First-principles data

Compound & System & Method & Remark & Result \\
\hline
H/Ru(0001) (1 ML, fcc hollow) & S atom (in CHOS; bonded to C, and to 3 Ru of the surface) of reacted COS (turned into CHOS (with H from the slab, on Ru)), coverage 0.99 per nm² & PBEsol ΔSCF on r²SCAN+rVV10 geometries & not checked against measurements; other products may be lower & S 2p3/2 core-level shift (CLS) from S bound to C in gas-phase COS after conversion to the vacuum scale by adding the adsorbate-free surface's work function -3.32 eV \\
Mo(110) slab with a p(2×1) array of O adatoms in threefold-coordinated hollows (½ monolayer) & S atom (in CH3O3S; bonded to 3 O and C) of reacted MeSO3H (split into CH3O3S (on Mo) and H (on O)), coverage 0.89 per nm² & PBEsol ΔSCF on r²SCAN+rVV10 geometries & not checked against measurements; other products may be lower & core-level S 2p3/2 binding-energy shift (relative to S bonded to 3 O and C in gaseous MeSO3H, after adding the adsorbate-free surface's work function) -1.09 eV \\